Simulation summary

With DFT-PBE, we obtain for As1 Ba1 Li1 [P6_3/mmc, #194] a theoretical density of 4.41 g/cm³, an energy above the convex hull of competing phases of -66 meV/atom and an atomization energy per atom of 3.16 eV/atom.